Computed values

We ran DFT-LDA on tetragonal CaNPtSi [P4/nmm] and found that its formation energy is -1.23 eV/atom.